Q: What does r²SCAN give for Mo-doped Σ5 (210)[001] symmetric tilt grain boundary in fcc Ir (1.21 solute atoms per nm²) (remark: this method missed its lab check)?
A: The most negative segregation energy among the sites, from the most stable site in bulk Ir (negative = attractive) is -0.09 eV.